First-principles data

formula & symmetry & method & effective mass of electrons in the (001) plane [m_0] & effective mass of electrons along the crystallographic c axis [m_0] \\
\hline
Sr3Cu2RhO9 & P-3m1 & DFT (r2SCAN) & 0.31 & 1.8 \\